First-principles data

## PdCr2Te4 (C2/m), on the lattice of PdTi2Te4
rMS-RPBEl results
DOS within ~0.2 eV of EF: 0.448 states/eV per atom
spin polarisation of the electronic states near the Fermi level: 10.93 %
max. atomic spin moment ms: 3.061 μ_B

## Hf3SnC4 (#6), cell parameters taken from Ge3SnC4
PBEsol results
DOS within ~0.2 eV of EF: 0.563 states/eV per atom